First-principles data

Calculations on an In atom (neighbours O at 2.05, 2.15, 2.33, 2.40 and 2.52 Å; H at 1.77 Å; nearest metal Zn at 3.18 Å; 1.77 Å from the defect) at an O vacancy holding one H (charge -1; as H on metal; the missing O was bonded to 2 In, 1 Ga and 1 Zn; nearest metals Zn at 2.0 Å, In at 2.2 Å, In at 2.3 Å, Ga at 2.5 Å and Ga at 3.3 Å) in amorphous indium gallium zinc oxide with an atomic ratio of In:Ga:Zn = 4:1:1 with HSE06 ΔSCF on r²SCAN geometries (remark: not checked against measurements; a learned potential made the glass; it may ionize in a larger cell; metals trap two of the electrons, and in HSE06 such forms are almost never as stable as charge +1; without the cell's charged background, about 0.2 eV higher per unit of positive charge) yield an In 3d binding energy relative to the average for indium in the defect-free film of -0.27 eV.
With LAK ΔSCF on r²SCAN geometries, we obtain for an In atom (neighbours O at 2.14, 2.14, 2.15, 2.20, 2.29 and 2.31 Å; nearest metal Zn at 2.98 Å; 2.65 Å from the defect) at interstitial H (charge +1; as a hydroxyl; nearest metals Zn at 2.4 Å, In at 2.5 Å, In at 2.6 Å, In at 2.7 Å and Zn at 2.8 Å) in amorphous oxide of In and Zn in the atomic ratio 2:1 (remark: not checked against measurements; a learned potential made the glass; without the cell's charged background, about 0.2 eV higher per unit of positive charge) an In 3d binding energy relative to the average for indium in the defect-free film of 0.11 eV.
With PBEsol ΔSCF on HSE06 geometries, we obtain for an In atom (bonded to 5 O at 2.05 to 2.21 Å; 1.8 Å from the defect's centre; 1.4 Å into the amorphous InGaZnO4 from the interface) at a Ga vacancy with added H (charge -2; 1.1 Å into the amorphous InGaZnO4 from the interface) in a stack of amorphous SiO2 on amorphous InGaZnO4 (model 2) (remark: atoms' shifts narrowly missed their lab check; one small model of the interface; includes a wider rearrangement of the stack; atoms move off their sites) a ΔBE(In 3d) vs. the interior mean of defect-free amorphous InGaZnO4 of -0.33 eV, an initial-state term of the In 3d XPS chemical shift, measured from the mean peak position within the amorphous InGaZnO4 layer of the model without the defect of -0.52 eV and a final-state contribution to the In 3d core-level shift relative to the mean line inside defect-free amorphous InGaZnO4 of 0.19 eV.
Calculations on the vacancy-nitrogen pair (VP–NP) in indium(III) phosphide (charge +3, atom: In with 1 N at 2.16 Å, 2 P at 2.53 Å and 1 In at 3.40 Å, 2.2 Å from the defect) with HSE06 ΔSCF on r²SCAN geometries (remark: such values missed their lab check, which had only other elements; one k-point can split like atoms by about 0.3 eV) yield an In 3d BE shift vs. pristine crystal of 1.48 eV.
Calculations on the metal atom (of those within 4 Å) whose 1s level changes most at interstitial H (charge +1) in amorphous indium gallium zinc oxide with an atomic ratio of In:Ga:Zn = 3:2:1 with HSE06 ΔSCF on r²SCAN geometries (remark: not checked against measurements; a learned potential made the glass; without the cell's charged background, about 0.2 eV higher per unit of positive charge; some sites include a lasting rearrangement of the glass) yield a minimum In 3d core-level shift (CLS) across 12 In sites, referenced to the mean In binding energy in the defect-free film of -0.27 eV, an Eb(In 3d, highest of 12 In sites) − Eb(In 3d, defect-free film mean) of 0.72 eV, a ΔEB(Zn 2p) relative to the Zn average in the defect-free film (mean of 4 sites where the atom is Zn) of 0.39 eV, a minimum Zn 2p core-level shift (CLS) across 4 Zn sites, referenced to the mean Zn binding energy in the defect-free film of 0.18 eV and an Eb(Zn 2p, highest of 4 Zn sites) − Eb(Zn 2p, defect-free film mean) of 0.69 eV.
Calculations on a metal with a share of the trapped electrons at an O vacancy (charge 0) in amorphous oxide of In and Ga in the atomic ratio 1:1 with LAK ΔSCF on r²SCAN geometries (remark: not checked against measurements; a learned potential made the glass; some sites may ionize in a larger cell; some sites aren't minima in HSE06; some sites include a lasting rearrangement of the glass) yield an In 3d ⟨ΔEb⟩ over the 7 sites with bonds to 5 O (zero at the mean In binding energy of the film without defects) of -0.43 eV.
With r²SCAN ΔSCF, we obtain for an In atom (neighbours O at 2.14, 2.23, 2.24, 2.24 and 2.42 Å; H at 1.81 Å; nearest metal Zn at 3.01 Å; 1.8 Å from the defect) at an O vacancy with one H 2.1 Å away (charge -1; as H on metal; the missing O was bonded to 3 In; the metals nearest to the vacant site are In at 1.8 Å, In at 2.1 Å, In at 2.5 Å, In at 3.7 Å and In at 3.7 Å) in amorphous In-Ga-Zn oxide (In:Ga:Zn = 3:1:2) (remark: not checked against measurements; a learned potential made the glass; the structure isn't a minimum in HSE06; it may ionize in a larger cell; metals trap two of the electrons, and in HSE06 such forms are almost never as stable as charge +1; without the cell's charged background, about 0.2 eV higher per unit of positive charge) an In 3d binding energy relative to the average for indium in the defect-free film of -0.11 eV.
With HSE06 ΔSCF on r²SCAN geometries, we obtain for an In atom (neighbours O at 2.07, 2.13, 2.20 and 2.21 Å; H at 1.83 Å; nearest metal Ga at 2.94 Å; 1.83 Å from the defect) at interstitial H (charge -1; as H on metal; nearest metals In at 1.8 Å, In at 2.0 Å, Zn at 2.4 Å, Zn at 2.7 Å and In at 3.2 Å) in amorphous indium gallium zinc oxide with an atomic ratio of In:Ga:Zn = 2:1:2 (remark: not checked against measurements; a learned potential made the glass; usually not the lowest form at this charge; without the cell's charged background, about 0.2 eV higher per unit of positive charge) an In 3d binding energy relative to the average for indium in the defect-free film of -0.01 eV.
Calculations on an In atom (neighbours O at 2.11, 2.14, 2.18 and 2.27 Å; H at 1.76 Å; nearest metal Zn at 2.91 Å; 1.76 Å from the defect) at an O vacancy holding two H (charge 0; as two H on metals; the missing O was bonded to 2 In and 2 Zn; nearest metals In at 2.0 Å, Zn at 2.0 Å, Zn at 2.2 Å, In at 2.7 Å and Ga at 3.3 Å) in amorphous InGaZnO4 (cooled at 3 K/ps) with HSE06 ΔSCF on r²SCAN geometries (remark: not checked against measurements; a learned potential made the glass) yield an In 3d binding energy relative to the average for indium in the defect-free film of -0.10 eV.
With LAK ΔSCF on r²SCAN geometries, we obtain for an In atom (with a share of the trapped electrons; neighbours O at 2.14, 2.15 and 2.24 Å; nearest metal Zn at 2.52 Å; 1.83 Å from the defect) at an O vacancy with one H 2.7 Å away (charge -1; as H on metal; the missing O was bonded to 1 In, 1 Ga and 1 Zn; the metals nearest to the vacant site are Zn at 1.8 Å, In at 1.8 Å, In at 2.8 Å, In at 2.9 Å and Ga at 3.1 Å) in amorphous indium gallium zinc oxide with an atomic ratio of In:Ga:Zn = 4:2:3 (remark: not checked against measurements; a learned potential made the glass; metals trap two of the electrons, and in HSE06 such forms are almost never as stable as charge +1; without the cell's charged background, about 0.2 eV higher per unit of positive charge) an In 3d binding energy relative to the average for indium in the defect-free film of -0.54 eV.
Calculations on an In atom (with a share of the trapped electrons; neighbours O at 2.14, 2.24, 2.24, 2.32 and 2.35 Å; nearest metal In at 2.93 Å; 2.67 Å from the defect) at interstitial H (charge -1; as a hydroxyl; nearest metals In at 2.5 Å, In at 2.7 Å, In at 2.8 Å, Ga at 2.8 Å and Ga at 2.9 Å) in amorphous In-Ga-Zn oxide (In:Ga:Zn = 10:1:1) with HSE06 ΔSCF on r²SCAN geometries (remark: not checked against measurements; a learned potential made the glass; it may ionize in a larger cell; metals trap two of the electrons, and in HSE06 such forms are almost never as stable as charge +1; without the cell's charged background, about 0.2 eV higher per unit of positive charge) yield an In 3d binding energy relative to the average for indium in the defect-free film of -0.59 eV.
With r²SCAN ΔSCF, we obtain for an In atom (with a share of the trapped electrons; neighbours O at 2.11, 2.22 and 2.27 Å; nearest metal Zn at 2.72 Å; 1.88 Å from the defect) at an O vacancy holding one H (charge -1; as H on metal; the missing O was bonded to 3 In and 1 Zn; nearest metals Zn at 1.8 Å, In at 1.9 Å, Zn at 2.0 Å, In at 2.8 Å and In at 3.7 Å) in amorphous oxide of In and Zn in the atomic ratio 1:3 (remark: not checked against measurements; a learned potential made the glass; it may ionize in a larger cell; metals trap two of the electrons, and in HSE06 such forms are almost never as stable as charge +1; includes a lasting rearrangement of the glass; without the cell's charged background, about 0.2 eV higher per unit of positive charge) an In 3d binding energy relative to the average for indium in the defect-free film of -0.03 eV.
Calculations on a random atom in amorphous oxide of In and Zn in the atomic ratio 1:2 (pristine) with r²SCAN ΔSCF (remark: not checked against measurements; a learned potential made the glass) yield a mean In 3d binding energy of 14 sites minus that of all In atoms in the defect-free film of 0.02 eV, an In 3d core-level shift (CLS) from the mean In 3d BE of the defect-free film, minimum across 14 sites of -0.48 eV, an In 3d core-level binding energy shift relative to the In average in the defect-free film (maximum over 14 sites) of 0.54 eV, an In 3d ΔBE spread (1σ over 14 sites) of 0.27 eV, an In 3d ⟨ΔEb⟩ over the 9 sites with bonds to 5 O (zero at the mean In binding energy of the film without defects) of 0.13 eV and an In 3d ⟨ΔEb⟩ over the 5 sites with bonds to 6 O (zero at the mean In binding energy of the film without defects) of -0.18 eV.
Calculations on an In atom (neighbours O at 2.06, 2.13, 2.27 and 2.30 Å; H at 1.82 Å; nearest metal Zn at 3.29 Å; 1.82 Å from the defect) at an O vacancy holding one H (charge -1; as H on metal; the missing O was bonded to 4 In; nearest metals In at 2.0 Å, In at 2.2 Å, In at 2.3 Å, In at 2.4 Å and Zn at 3.3 Å) in amorphous In-Zn oxide (In:Zn = 5:1) with LAK ΔSCF on r²SCAN geometries (remark: not checked against measurements; a learned potential made the glass; it may ionize in a larger cell; metals trap two of the electrons, and in HSE06 such forms are almost never as stable as charge +1; without the cell's charged background, about 0.2 eV higher per unit of positive charge) yield an In 3d binding energy relative to the average for indium in the defect-free film of 0.18 eV.
With r²SCAN ΔSCF, we obtain for an In atom (neighbours O at 2.08, 2.10, 2.14, 2.17 and 2.34 Å; nearest metal Ga at 2.98 Å; 2.14 Å from the defect) at an O vacancy (charge +2; the missing O was bonded to 2 In and 1 Ga; nearest metals Ga at 2.0 Å, In at 2.1 Å, In at 2.5 Å, In at 3.0 Å and In at 3.2 Å) in amorphous oxide of In and Ga in the atomic ratio 1:2 (remark: not checked against measurements; a learned potential made the glass; without the cell's charged background, about 0.2 eV higher per unit of positive charge) an In 3d binding energy relative to the average for indium in the defect-free film of 0.63 eV.
Calculations on an In atom (neighbours O at 2.09, 2.12, 2.14 and 2.22 Å; H at 1.79 Å; nearest metal Zn at 3.03 Å; 1.79 Å from the defect) at an O vacancy with one H 2.5 Å away (charge -1; as H on metal; the missing O was bonded to 2 In, 1 Ga and 1 Zn; the metals nearest to the vacant site are In at 1.8 Å, In at 1.9 Å, Ga at 2.3 Å, Zn at 2.5 Å and Zn at 3.7 Å) in amorphous indium gallium zinc oxide with an atomic ratio of In:Ga:Zn = 1:3:2 with LAK ΔSCF on r²SCAN geometries (remark: not checked against measurements; a learned potential made the glass; metals trap two of the electrons, and in HSE06 such forms are almost never as stable as charge +1; without the cell's charged background, about 0.2 eV higher per unit of positive charge) yield an In 3d binding energy relative to the average for indium in the defect-free film of -0.25 eV.
Calculations on an In atom (neighbours O at 2.10, 2.13, 2.13, 2.18, 2.27 and 2.31 Å; nearest metal Zn at 3.13 Å) in amorphous In-Ga-Zn oxide (In:Ga:Zn = 5:1:3) (defect-free, quenched sample 5) with r²SCAN ΔSCF (remark: not checked against measurements; a learned potential made the glass) yield an In 3d binding energy relative to the average for indium in the defect-free film of -0.39 eV.
Calculations on an In atom (neighbours O at 2.07, 2.08, 2.08, 2.10 and 2.63 Å; nearest metal Ga at 2.97 Å; 2.81 Å from the defect) at interstitial H (charge +1; as a hydroxyl; nearest metals Ga at 2.3 Å, Ga at 2.4 Å, In at 2.8 Å, Ga at 2.9 Å and In at 3.0 Å) in amorphous indium gallium zinc oxide with an atomic ratio of In:Ga:Zn = 1:2:1 with HSE06 ΔSCF on r²SCAN geometries (remark: not checked against measurements; a learned potential made the glass; includes a lasting rearrangement of the glass; without the cell's charged background, about 0.2 eV higher per unit of positive charge) yield an In 3d binding energy relative to the average for indium in the defect-free film of 0.53 eV.
Calculations on an In atom (with a share of the trapped electrons; neighbours O at 2.12, 2.15 and 2.20 Å; nearest metal Zn at 2.60 Å; 1.27 Å from the defect) at an O vacancy (charge 0; the missing O was bonded to 1 In and 2 Zn; nearest metals In at 1.3 Å, Zn at 1.7 Å, Zn at 2.7 Å, Zn at 2.8 Å and Zn at 3.2 Å) in amorphous In-Ga-Zn oxide (In:Ga:Zn = 5:1:6) with r²SCAN ΔSCF (remark: not checked against measurements; a learned potential made the glass; includes a lasting rearrangement of the glass) yield an In 3d binding energy relative to the average for indium in the defect-free film of -0.10 eV.
Calculations on an In atom (with a share of the trapped electrons; neighbours O at 2.16, 2.17, 2.30 and 2.36 Å; nearest metal Ga at 2.66 Å; 4.73 Å from the defect) at an O vacancy holding one H (charge -1; as H on metal; the missing O was bonded to 2 In and 1 Ga; nearest metals In at 2.0 Å, Ga at 2.2 Å, In at 2.3 Å, In at 3.4 Å and Ga at 3.6 Å) in amorphous In-Ga-Zn oxide (In:Ga:Zn = 3:1:1) with LAK ΔSCF on r²SCAN geometries (remark: not checked against measurements; a learned potential made the glass; metals trap two of the electrons, and in HSE06 such forms are almost never as stable as charge +1; without the cell's charged background, about 0.2 eV higher per unit of positive charge) yield an In 3d binding energy relative to the average for indium in the defect-free film of -0.13 eV.
With HSE06 ΔSCF on r²SCAN geometries, we obtain for the sodium-indium pair (NaZn–InZn) in zinc(II) oxide (charge 0, atom: In with 4 O at 2.02 to 2.09 Å, part of the defect) (remark: such values missed their lab check, which had only other elements) an In 3d binding energy minus that of indium substituting for zinc in charge state +1 of -0.52 eV.
Calculations on an In atom (neighbours O at 2.07, 2.08, 2.11, 2.22, 2.32 and 2.39 Å; nearest metal Ga at 2.98 Å) in amorphous indium gallium zinc oxide with an atomic ratio of In:Ga:Zn = 1:1:2 (melt-quench model no. 7, without defects) with LAK ΔSCF on r²SCAN geometries (remark: not checked against measurements; a learned potential made the glass) yield an In 3d binding energy relative to the average for indium in the defect-free film of -0.28 eV.
With LAK ΔSCF on r²SCAN geometries, we obtain for an In atom (with a share of the trapped electrons; neighbours O at 2.16, 2.26, 2.27, 2.29 and 2.29 Å; nearest metal Zn at 3.13 Å; 1.96 Å from the defect) at an O vacancy (charge 0; the missing O was bonded to 3 In; nearest metals In at 2.0 Å, In at 2.3 Å, In at 2.6 Å, Zn at 3.2 Å and Zn at 3.3 Å) in amorphous oxide of In and Zn in the atomic ratio 1:1 (remark: not checked against measurements; a learned potential made the glass; it may ionize in a larger cell) an In 3d binding energy relative to the average for indium in the defect-free film of -0.60 eV.
With HSE06 ΔSCF on r²SCAN geometries, we obtain for an In atom (neighbours O at 2.16, 2.19, 2.20, 2.21, 2.23 and 2.34 Å; nearest metal Zn at 2.99 Å) in amorphous indium gallium zinc oxide with an atomic ratio of In:Ga:Zn = 2:3:1 (melt-quench model no. 3, without defects) (remark: not checked against measurements; a learned potential made the glass) an In 3d binding energy relative to the average for indium in the defect-free film of 0.30 eV.
With HSE06 ΔSCF on r²SCAN geometries, we obtain for an In atom (with a share of the trapped electrons; neighbours O at 2.17, 2.19, 2.24 and 2.30 Å; nearest metal In at 2.86 Å; 5.88 Å from the defect) at interstitial H (charge -1; as a hydroxyl; nearest metals In at 2.6 Å, In at 2.6 Å, In at 2.8 Å, In at 2.9 Å and In at 3.3 Å) in amorphous oxide of In and Ga in the atomic ratio 2:1 (remark: not checked against measurements; a learned potential made the glass; metals trap two of the electrons, and in HSE06 such forms are almost never as stable as charge +1; without the cell's charged background, about 0.2 eV higher per unit of positive charge) an In 3d binding energy relative to the average for indium in the defect-free film of -0.43 eV.
Calculations on an In atom (with a share of the trapped electrons; neighbours O at 2.06, 2.16 and 2.19 Å; nearest metal Ga at 2.66 Å; 1.88 Å from the defect) at an O vacancy holding one H (charge -1; as H on metal; the missing O was bonded to 1 In, 1 Ga and 1 Zn; nearest metals Ga at 1.5 Å, In at 1.9 Å, Zn at 2.4 Å, Ga at 3.4 Å and Ga at 3.6 Å) in amorphous In-Ga-Zn oxide (In:Ga:Zn = 2:1:1) with r²SCAN ΔSCF (remark: not checked against measurements; a learned potential made the glass; it may ionize in a larger cell; metals trap two of the electrons, and in HSE06 such forms are almost never as stable as charge +1; without the cell's charged background, about 0.2 eV higher per unit of positive charge) yield an In 3d binding energy relative to the average for indium in the defect-free film of -0.52 eV.
Calculations on an In atom (neighbours O at 2.03, 2.13, 2.22, 2.26, 2.41 and 2.41 Å; nearest metal Ga at 3.00 Å) in amorphous indium gallium zinc oxide with an atomic ratio of In:Ga:Zn = 1:4:1 (melt-quench model no. 4, without defects) with r²SCAN ΔSCF (remark: not checked against measurements; a learned potential made the glass) yield an In 3d binding energy relative to the average for indium in the defect-free film of 0.39 eV.
With r²SCAN ΔSCF, we obtain for an In atom (with a share of the trapped electrons; neighbours O at 2.21, 2.24, 2.36 and 2.37 Å; nearest metal In at 3.07 Å; 2.1 Å from the defect) at an O vacancy holding one H (charge -1; as H on metal; the missing O was bonded to 3 In and 1 Zn; nearest metals In at 2.1 Å, Zn at 2.3 Å, In at 2.4 Å, In at 2.4 Å and In at 3.1 Å) in amorphous In-Ga-Zn oxide (In:Ga:Zn = 1:3:6) (remark: not checked against measurements; a learned potential made the glass; it may ionize in a larger cell; metals trap two of the electrons, and in HSE06 such forms are almost never as stable as charge +1; without the cell's charged background, about 0.2 eV higher per unit of positive charge) an In 3d binding energy relative to the average for indium in the defect-free film of -0.69 eV.
With LAK ΔSCF on r²SCAN geometries, we obtain for an In atom (with a share of the trapped electrons; neighbours O at 2.15, 2.20, 2.33 and 2.34 Å; nearest metal Ga at 2.62 Å; 2.82 Å from the defect) at interstitial H (charge -1; as a hydroxyl; nearest metals Ga at 2.3 Å, Ga at 2.7 Å, Ga at 2.7 Å, Ga at 2.7 Å and In at 2.8 Å) in amorphous oxide of In and Ga in the atomic ratio 1:5 (remark: not checked against measurements; a learned potential made the glass; metals trap two of the electrons, and in HSE06 such forms are almost never as stable as charge +1; includes a lasting rearrangement of the glass; without the cell's charged background, about 0.2 eV higher per unit of positive charge) an In 3d binding energy relative to the average for indium in the defect-free film of -0.25 eV.
Calculations on the yttrium-indium pair (YSn–InSn) in tetragonal stannous oxide (charge 0, atom: In with 4 O at 2.33 to 2.36 Å, part of the defect) with PBEsol ΔSCF on r²SCAN geometries (remark: such values missed their lab check, which had only other elements) yield an In 3d binding energy minus that of indium substituting for tin in charge state -1 of 0.36 eV.
Calculations on an In atom (bonded to 6 O at 2.09 to 2.41 Å; 3.0 Å from the defect's centre; 2.0 Å into the amorphous InGa3Zn2O8 from the interface) at a Ga vacancy with added H (charge -2; 3.0 Å into the amorphous InGa3Zn2O8 from the interface) in a stack of amorphous HfO2 on amorphous InGa3Zn2O8 with PBEsol ΔSCF on HSE06 geometries (remark: atoms' shifts narrowly missed their lab check; one small model of the interface; includes a wider rearrangement of the stack; an unsure alignment) yield a ΔBE (In 3d, same atom, with defect minus without) of -0.38 eV, an In 3d ΔBE, initial-state part (with defect minus without, same atom) of -0.38 eV and a final-state (screening) contribution to the In 3d binding energy shift relative to the same atom in the defect-free structure of 0.00 eV.
With PBEsol ΔSCF on r²SCAN geometries, we obtain for the indium-aluminum pair (InGa–AlGa) in gallium(III) nitride (charge 0, atom: In with 4 N at 2.11 Å, part of the defect) (remark: such values missed their lab check, which had only other elements) an In 3d binding energy minus that of indium substituting for gallium in charge state 0 of 0.02 eV.